Simulation summary

crystal & symmetry & system & functional & remark & result \\
\hline
monoclinic GeS5Sc5 & C2/m & Se_S (site 2 of 3), 1 out of 20 & r2SCAN & - & ΔE_sub 0.5 eV \\
orthorhombic molybdenum borocarbide & Cmcm & P_C, 1 out of 8 & r2SCAN+rVV10 & - & density of states within about 0.4 eV of the Fermi energy 0.368 states/eV per atom \\
monoclinic Ca6SeTe5 & C2/m & - & r2SCAN & - & formation energy -2.0 eV atom⁻¹ \\
orthorhombic CdMg3O8Sn2 & Imm2 & Cl_O (next to 1 Cd, 2 Mg and 1 Sn), 1 out of 16 & MACE-MPA-0 (machine-learned potential) & - & ΔE_sub 2.5 eV \\
Y2Rh2Zn & C2/c & (010) surface, 5.3 Å film & HSE06 & - & density of states within about 0.2 eV of the Fermi energy 0.517 states/eV per atom \\
Y8As3Te4Se & R-3m & neutral Y interstitial, 32-atom cell, from the pure elements & HSE06 & doubtful: it includes the strain energy of another functional's geometry & E_form 4.8 eV \\
tetragonal Pt4V & I4/m & (110) facet, 4.3-Å-thick slab & rMS-RPBEl & - & calculated band-gap energy 0.0 eV \\
tetragonal NiPt2Zn & I4/mmm & (100) facet, 9.7-Å-thick slab & WC & - & density of states within about 0.2 eV of the Fermi energy 0.949 states/eV per atom; degree of spin polarisation around E_F -56.17 %; largest local spin magnetic moment μ_spin 0.744 μB \\
monoclinic Br3CsPd & C2/c & (110) facet, 6.3-Å-thick slab & r2SCAN & - & E_vac − E_CBM 3.9 eV \\
monoclinic Ag2O4PdPt & P2/m & - & MACE-MPA-0 (machine-learned potential) & - & compression modulus 84 GPa \\
trigonal FeHf6Te2 & P31m & - & PBEsol & - & density of states within about 0.4 eV of the Fermi energy 0.700 states/eV per atom \\
tetragonal Mo2Ta & I4/mmm & neutral Ta_Mo, 27 atoms/cell & optB88-vdW & - & density of states within about 0.4 eV of the Fermi energy 0.505 states/eV per atom \\
Cd2Hg3S2Te3 & R3m & - & Stillinger-Weber (force field) & - & lowest optical phonon frequency at Γ (imaginary shown as negative) 26.55 cm-1 \\
orthorhombic BNi2Pt & Cmcm & (001) facet, 10.5-Å-thick slab & HSE06 & - & density of states within about 0.2 eV of the Fermi energy 0.324 states/eV per atom \\
cubic Ga2NTi3 & P4132 & - & r2SCAN & - & density of states within about 0.4 eV of the Fermi energy 0.683 states/eV per atom \\
monoclinic AuInSn & C2/m & - & HSE06 & - & density of states within about 0.4 eV of the Fermi energy 0.390 states/eV per atom \\